Simulation summary

formula	symmetry	system	method	remark	⁸⁹Y isotropic hyperfine coupling constant [MHz]	⁸⁹Y dipolar hyperfine coupling constant T (A∥ = A_iso + 2T) [MHz]
cubic Y2O3	Ia-3	vacancy of Y, charge -2, spin 1/2, on the Y site with 6 O at a mean 2.28 Å, about C1 symmetry, nucleus: Y with 6 O at 2.11 to 2.41 Å, 2.41 Å from the atom with the most spin	PBEsol on HSE06 geometries	this charge is never the stable one; the isotropic part lacks core polarization	4.75	-1.03
β-Si3N4	-	yttrium substitutional on silicon (Y_Si), charge 0, spin 1/2, about Cs symmetry, nucleus: Y with 5 N at 2.08 to 2.84 Å, part of the defect, 2.17 Å from the atom with the most spin	HSE06 hybrid DFT	the isotropic part lacks core polarization	7.61	-1.98
α-quartz SiO2	-	yttrium substitutional on silicon (Y_Si), charge 0, spin 1/2, about C1 symmetry, nucleus: Y with 6 O at 2.02 to 2.88 Å, part of the defect, 2.59 Å from the atom with the most spin	r2SCAN on HSE06 geometries	the isotropic part lacks core polarization	3.65	0.05
monoclinic HfO2	P2_1/c	defect pair of an oxygen vacancy defect and an yttrium substitutional on hafnium (v_O–Y_Hf), charge 0, spin 1/2, on the O site with 3 Hf at a mean 2.08 Å, about C1 symmetry, nucleus: Y with 6 O at 2.14 to 2.29 Å, part of the defect, 4.03 Å from the atom with the most spin	PBEsol on HSE06 geometries	hardly checked against measurements for such a metal; the isotropic part lacks core polarization	-48.8	-4.59
diamond cubic Si	-	yttrium interstitial defect (Y_i), charge 0, spin 3/2, about Td symmetry, nucleus: Y with 10 Si at 2.56 to 2.84 Å, part of the defect and with the most spin	HSE06 hybrid DFT	hardly checked against measurements for such a metal; the ground state is unsure; probably depends on the cell's size; the orbital term is left out, and may be large; the isotropic part lacks core polarization	0.62	0.00